Simulation summary

When Ta guest atoms at the symmetric (11-24)[1-100] tilt boundary of hcp Ru (taking the place of ruthenium atoms, 1.55 solute atoms per square nanometre) is calculated with r2SCAN meta-GGA, the nearest-neighbor Ta-Ru distance (shortest) is 2.75 Å, the Bader charge of the Ta solute is 1.38 e and the solute-induced expansion normal to the boundary (relative to the clean boundary) is 0.05 Å.